Calculated properties

Formula	Space group	Case	Theory	Density of states N(E) averaged over approximately E_F ± 0.2 eV [states/eV per atom]
Ti6RuFe	I4/mmm	(100) surface, 8.5 Å film	HSE	0.476